La2YMg3 (P4/mmm); r2SCAN; λ at the reflectance dip 510 nm; reflectance at the dip minimum 53 %
YTe (P63/mmc); r2SCAN+rVV10; λ at the reflectance dip 420 nm; reflectance at the dip minimum 16 %
Ca3Tl2Pb intermetallic (Cmmm); r2SCAN; λ at the reflectance dip 440 nm; reflectance at the dip minimum 44 %
Ca2ZnAl intermetallic (Fm-3m); r2SCAN; λ at the reflectance dip 640 nm; reflectance at the dip minimum 45 %
CaYMg2 (Fm-3m); r2SCAN; λ at the reflectance dip 400 nm; reflectance at the dip minimum 40 %
Hf2PdPt3 (P4mm); r2SCAN; λ at the reflectance dip 510 nm; reflectance at the dip minimum 37 %
BiO2 (I41/amd); r2SCAN; λ at the reflectance dip 660 nm; reflectance at the dip minimum 1 %
Rh5Pd intermetallic (P4/mmm); r2SCAN; λ at the reflectance dip 400 nm; reflectance at the dip minimum 75 %
Y6Ru5Pd (Immm); r2SCAN; λ at the reflectance dip 400 nm; reflectance at the dip minimum 36 %
HfTiCr4 intermetallic (F-43m); r2SCAN; λ at the reflectance dip 400 nm; reflectance at the dip minimum 56 %
LaRh2Al2 (P4/nmm); r2SCAN; λ at the reflectance dip 630 nm; reflectance at the dip minimum 52 %
TiIn2 intermetallic (P4/mmm); r2SCAN; λ at the reflectance dip 630 nm; reflectance at the dip minimum 46 %
SrZn2Ga6 intermetallic (P4/mmm); r2SCAN; λ at the reflectance dip 660 nm; reflectance at the dip minimum 74 %
PrAu2Si2 (I4/mmm); r2SCAN; λ at the reflectance dip 550 nm; reflectance at the dip minimum 49 %
Y4SnTe2Se (P2/m); r2SCAN+rVV10; λ at the reflectance dip 390 nm; reflectance at the dip minimum 28 %
scandium manganese carbide (ScMnC2) (P63/mmc); r2SCAN; λ at the reflectance dip 580 nm; reflectance at the dip minimum 41 %
SrZn3Ga2 (C2/m); r2SCAN; λ at the reflectance dip 670 nm; reflectance at the dip minimum 58 %
Sc3RhPt2Ga3 (P-62m); r2SCAN; λ at the reflectance dip 440 nm; reflectance at the dip minimum 45 %
Cu5AuZn4 intermetallic (P4/mmm); r2SCAN; λ at the reflectance dip 430 nm; reflectance at the dip minimum 42 %
calcium iridium silicide (Ca2IrSi2) (P4/mbm); r2SCAN; λ at the reflectance dip 640 nm; reflectance at the dip minimum 38 %
titanium molybdenum carbide (Ti2MoC3) (Pnma); r2SCAN; λ at the reflectance dip 570 nm; reflectance at the dip minimum 40 %
zinc aluminum fluoride (ZnAlF6) (R-3); r2SCAN; λ at the reflectance dip 460 nm; reflectance at the dip minimum 0.0 %
Ca2Pd4GeAs3 (P-4m2); r2SCAN; λ at the reflectance dip 420 nm; reflectance at the dip minimum 25 %
calcium rhodium silicide (Ca2RhSi3) (Fmmm); r2SCAN; λ at the reflectance dip 450 nm; reflectance at the dip minimum 37 %
CaRu2GeC (Cmcm); r2SCAN; λ at the reflectance dip 520 nm; reflectance at the dip minimum 42 %
LiZr3In4 intermetallic (P4/mmm); r2SCAN; λ at the reflectance dip 520 nm; reflectance at the dip minimum 48 %
calcium palladium aluminum silicide (Ca3PdAl3Si2) (P-62m); r2SCAN; λ at the reflectance dip 690 nm; reflectance at the dip minimum 45 %
YRhPdSn (F-43m); r2SCAN; λ at the reflectance dip 400 nm; reflectance at the dip minimum 33 %
barium nickel rhodium phosphide (BaNiRhP2) (I-4m2); r2SCAN; λ at the reflectance dip 500 nm; reflectance at the dip minimum 29 %
BaSrMg2 intermetallic (P4/mmm); r2SCAN; λ at the reflectance dip 650 nm; reflectance at the dip minimum 49 %
Hf4AuC2Bi (P-6m2); r2SCAN; λ at the reflectance dip 410 nm; reflectance at the dip minimum 38 %
V3Fe intermetallic (P4/mmm); r2SCAN; λ at the reflectance dip 510 nm; reflectance at the dip minimum 53 %